Simulation summary

Within GGA-PBEsol, RhSbS (Pmn2_1) is found to have a formation energy per atom of -0.61 eV/atom.
Within GAM, RuZrSi (P4/nmm) (remark: doubtful: it relaxed to a cell whose proportions differ from the given one's by over 8%) is found to have a formation energy per atom of -0.92 eV/atom.